First-principles data

| compound | symmetry | case | method | bulk modulus B0 [GPa] |
|---|---|---|---|---|
| CrNi5 | Cmmm | - | MACE-MPA-0 (machine-learned potential) | 208 |
| MgSc2Sn | P4/mmm, no. 123 | - | GGA-PBEsol | 68 |
| NaSbTe2 | R3m | - | PET-OMat-S (machine-learned potential) | 30 |
| CoNiGeSi3 | R3m, no. 160 | - | SevenNet-l3i5 (machine-learned potential) | 160 |
| SrMn2H6 | P6/mmm, no. 191 | - | HSE | 49 |
| ZrPtPdMg | F-43m | - | SevenNet-0 (machine-learned potential) | 133 |
| ordered Pb2Si0.5Ge2.5 | Cm, no. 8 | - | GGA-PBEsol | 45 |
| NiCuTe | F-43m | - | LDA | 132 |
| Ag3InAl2Se6 | I-4, no. 82 | - | MACE-MPA-0 (machine-learned potential) | 47 |
| LiMg2NS | P4/mmm, no. 123 | - | GGA-PBEsol | 87 |
| ordered Al0.25In0.75P | Cm, no. 8 | - | GGA-PBEsol | 71 |
| WMoGe2Si2 | Cm | - | SevenNet-0 (machine-learned potential) | 182 |
| BaLaTi2O6 | P4/mmm, no. 123 | - | GGA-PBEsol | 189 |
| ordered LiMgAs0.5P0.5 | P-4m2, no. 115 | superlattice with 1/1 periodicity | PET-OMAD-S (machine-learned potential) | 47 |
| Ti2IrRhSb2 | P-4m2, no. 115 | - | GGA-PBEsol | 165 |
| Li2BeSnSe4 | I-4, no. 82 | - | PET-OMAD-S (machine-learned potential) | 37 |